Crystal; Symmetry; Method; Average distance from Cd to its 6 nearest neighbors [Å]
Cd4SSeTe2; Pm, monoclinic; DFT (PBE); 3.241